hexagonal RbBr (rubidium bromide) (space group No. 194) was studied in DFT-PBEsol, where its lowest zone-centre optic mode frequency (negative when imaginary) equals 31.77 cm⁻¹, its mean electronic dielectric constant ε$_{∞}$ equals 2.201, its directionally averaged long-wavelength refractive index equals 1.484 and its birefringence Δn (n$_{e}$ − n$_{o}$) equals 0.050. Experimentally, RbBr (Fm-3m) has a refractive index of 1.553 (single crystal, at 589 nm, 298 K). Experimentally, RbBr (phase not stated) has an electronic permittivity of 2.34 (squared refractive index extrapolated from visible to infinite wavelength).
orthorhombic CuPb$_{2}$Sn$_{2}$ (space group No. 37) was studied in DFT-PBEsol, where its enthalpy of formation equals 0.0 eV atom⁻¹.
rhombohedral BiInGa$_{2}$O$_{6}$ (space group No. 146) ([1$\bar{1}$00], [0001] shear strain component = +1.2%) was studied in GLLB-SC, where its calculated E$_{g}$ (direct) equals 3.957 eV.
Within PET-OMat-S (machine-learned potential), tetragonal TaWRh$_{6}$ (space group No. 123) is found to have an enthalpy of formation of -0.4 eV atom⁻¹.